DFT results

* gas-phase reaction Mo(CO)5 + Si(OH)(NH2)3 → MoH(OSi(NH2)3)(CO)5, second reactant: a molecular model of a silanol on nitride; surface modeled: silicon nitride: ωB97X-D3(BJ) Hirshfeld charge on the Mo in the first reactant 0.27 e, H-O distance (reacting bond in the second reactant) 0.96 Å, H-O Mayer bond order (reacting bond in the second reactant) 0.94